First-principles data

compound & symmetry & functional & result \\
\hline
LaScS$_{3}$ & Pnma & r2SCAN & electron mass parallel to the a-axis 1.0 m_e; effective mass of electrons along the crystallographic b axis 1.1 m_e; electron effective mass along [001] 2.0 m_e \\
BiNiO$_{3}$ & R$\bar{3}$ & r2SCAN+U & fractional change in magnetic moment per fractional change in volume 0.40; bulk modulus 137 GPa \\